DFT results

| compound | space group | method | L* | CIELAB red-green coordinate a* | CIE 1976 b* coordinate | chroma (C*ab) |
|---|---|---|---|---|---|---|
| Pd2 Pt1 Sn4 | #166 | r2SCAN meta-GGA | 82 | -1 | -2 | 2 |
| LaZrSe3 | Cmcm | r²SCAN+rVV10 | 58 | -2 | -12 | 12 |
| CaPt2Al2 | P4/nmm | r2SCAN meta-GGA | 86 | 0.00 | 9 | 9 |
| S1 Se1 Ti1 | #11 | r²SCAN+rVV10 | 69 | 7 | 19 | 20 |
| Sc2ZrPd3 | Cmmm | r2SCAN meta-GGA | 73 | 11 | 30 | 31 |
| L12 Pt3Ga | #221 | r2SCAN meta-GGA | 84 | 0.00 | -2 | 2 |
| Ag1 Bi2 Sc1 | #123 | r2SCAN meta-GGA | 82 | 1 | 8 | 8 |
| Ag5 Mg1 | #189 | r2SCAN meta-GGA | 96 | -1 | 2 | 2 |
| Bi1 Ga3 | #194 | r2SCAN meta-GGA | 91 | 0.00 | 0.00 | 1 |
| RuZnSn4 | I4/mcm | r2SCAN meta-GGA | 82 | -2 | 1 | 2 |
| Ag12 Al5 Ca2 | #166 | r2SCAN meta-GGA | 88 | 1 | 6 | 6 |
| Au3 Ba2 Sb4 Zn1 | #115 | r²SCAN+rVV10 | 74 | 0.00 | -2 | 2 |
| In1 Ir1 Sn1 | #216 | r2SCAN meta-GGA | 71 | -1 | 1 | 2 |
| As2 Pd4 Y1 | #136 | r2SCAN meta-GGA | 77 | 4 | 7 | 8 |
| Mg1 Pt2 Zn6 | #12 | r2SCAN meta-GGA | 83 | 1 | 2 | 2 |
| Al1 B1 Ir2 Y1 | #63 | r2SCAN meta-GGA | 73 | 2 | 2 | 3 |
| La1 Ni2 | #191 | r2SCAN meta-GGA | 81 | -2 | 1 | 2 |
| Ca5 Ga6 La1 | #65 | r2SCAN meta-GGA | 81 | 3 | -1 | 3 |
| Al1 Ca1 Rh2 | #123 | r2SCAN meta-GGA | 80 | -1 | 8 | 8 |
| Zr3Ni2RhZn3 | P-62m | r2SCAN meta-GGA | 78 | -4 | -2 | 5 |
| BaCu2Sb2 | P4/nmm | r2SCAN meta-GGA | 69 | -3 | -9 | 10 |
| Al4 Hf1 Rh5 | #123 | r2SCAN meta-GGA | 76 | 3 | 5 | 6 |
| molybdenum iron boride | #71 | r2SCAN meta-GGA | 80 | 1 | 5 | 5 |
| Cu1 Mn1 Ti2 | #123 | r2SCAN meta-GGA | 77 | 2 | -4 | 5 |